gas-phase reaction Se(OMe)2 → SeH(OMe) + HCHO by r²SCAN-D4//PBE0-D3(BJ) (remark: not checked against measurements) → ΔH(298 K) of reaction 49.9 kJ mol⁻¹
gas-phase reaction HCl + Si(OCH3)(OSiH3)3 → CH3OH + SiCl(OSiH3)3, second reactant: a molecular model of a methoxy group; surface modeled: silica by r²SCAN-D4//ωB97X-D3(BJ) (remark: not checked against measurements) → molar reaction enthalpy ΔrH at T = 298 K 18.4 kJ mol⁻¹
the gas-phase reaction Co(EtCp)2 → Co(cyclo[C(CH2)CHCHCHCH])(EtCp) + CH3 by optB88-vdW//PBE0-D3(BJ) (remark: not checked against measurements; a ground state's spin is unsure) → enthalpy change for the reaction at 298 K 213.3 kJ mol⁻¹
gas-phase reaction P(OtBu)3 + NH3 → P(NH2)(OtBu)2 + tBuOH by PBE0-D3(BJ) (remark: not checked against measurements) → ΔH(298 K) of reaction 29.4 kJ mol⁻¹, reaction entropy ΔSr (298 K, 1 bar) 40 J/(mol K)